Calculated properties

| Compound | System | Method | Remark | Quadrupole coupling C_Q of ¹⁷O [MHz] |
|---|---|---|---|---|
| amorphous InGaZnO4 (cooled at 270 K/ps) | O atom (bonded to 2 In and 1 Zn; 3.04 Å from the defect) at an O vacancy (charge 0; the missing O was bonded to 2 In and 2 Zn; nearest metals Zn at 1.7 Å, In at 1.9 Å, In at 2.1 Å, Zn at 2.6 Å and Zn at 3.2 Å) | HSE06 on r2SCAN geometries | such values missed their lab check; a learned potential made the glass | 4.54 |
| amorphous oxide with a metal composition of In:Ga:Zn = 4:2:3 | O atom (bonded to 2 In and 1 Zn; 3.14 Å from the defect) at an O vacancy holding one H (charge -1; as H on metal; the missing O was bonded to 1 In, 1 Ga and 1 Zn; nearest metals Ga at 1.4 Å, In at 1.8 Å, Zn at 2.2 Å, In at 3.2 Å and Zn at 3.3 Å) | LAK on r2SCAN geometries | such values missed their lab check; a learned potential made the glass; it may ionize in a larger cell; metals trap two of the electrons, and in HSE06 such forms are almost never as stable as charge +1 | 4.44 |
| amorphous oxide with a metal composition of In:Ga:Zn = 2:2:1 | O atom (bonded to 1 In, 1 Ga and 1 Zn; 3.86 Å from the defect) at interstitial H (charge +1; as a hydroxyl; nearest metals Ga at 2.4 Å, In at 2.5 Å, Ga at 2.5 Å, Zn at 2.6 Å and Ga at 2.9 Å) | HSE06 on r2SCAN geometries | such values missed their lab check; a learned potential made the glass | 5.10 |